{"formula": "tetragonal AgCuGeHgTe4", "sg": "I-4", "case": "+1.6% axial strain in the [110] direction", "xc": "r²SCAN", "strain energy [meV/atom]": 1.064, "axial stress under uniaxial loading (tensile positive) [GPa]": 0.739}
{"formula": "monoclinic CoIn3Pd4", "sg": "P2/m", "case": "ε_biax = +1.6% in the (001) plane", "xc": "HSE", "theoretical energy gap [eV]": 0.00}
{"formula": "CrCo", "sg": "Pm-3m", "case": "on the lattice of CrAl", "xc": "PBEsol+SOC", "electronic density of states near the Fermi level (within about 0.4 eV) [states/eV per atom]": 1.945, "largest local spin magnetic moment μ_spin [Bohr magnetons]": 2.572, "largest magnitude of the atomic orbital moment μ_L [Bohr magnetons]": 0.089}
{"formula": "In4SiS4", "sg": "Cc", "case": "+2% uniaxial strain along [010], other dimensions held", "xc": "SevenNet-l3i5 (machine-learned potential)", "strain energy [meV/atom]": 0.644, "axial stress under uniaxial loading (tensile positive) [GPa]": 0.363}
{"formula": "triclinic F6MnSn", "sg": "P-1", "xc": "MACE-MPA-0 (machine-learned potential)", "arithmetic mean of the Voigt and Reuss shear moduli [GPa]": 21.60, "Young's modulus (Voigt–Reuss–Hill average) [GPa]": 51.20, "polycrystalline Poisson's ratio ν (Hill average)": 0.185, "polycrystalline longitudinal elastic wave velocity v_l [km/s]": 3.946, "polycrystalline transverse sound velocity [km/s]": 2.453, "θ_D from elastic constants [K]": 315.4}
{"formula": "trigonal Cd2S2SeZn", "sg": "P3m1", "case": "6 GPa", "xc": "GW (G0W0 from LDA)", "theoretical energy gap [eV]": 1.23}
{"formula": "orthorhombic Ag2Al6MoNi", "sg": "Amm2", "xc": "MS-PBEl", "theoretical energy gap [eV]": 0.00}
{"formula": "monoclinic As4B2Ga3Sb", "sg": "Cm", "xc": "PET-MAD-S 1.6 (machine-learned potential)", "θ_D from elastic constants [K]": 399.3}